Calculated properties

At the GAM level, ZrHfSr2P4 (Cmmm) (62% unlike-species pairs, P2/m ordering) (remark: doubtful: it includes the strain energy of another functional's geometry) shows a total energy with respect to the P2/m configuration with 46% unlike-atom pairs of 349.1 meV per atom.

According to OFR2, InTlNa2Br4 (Imma) (remark: doubtful: it includes the strain energy of another functional's geometry) has a total energy with respect to the P2/m configuration with 46% unlike-atom pairs of 3.200 meV per atom.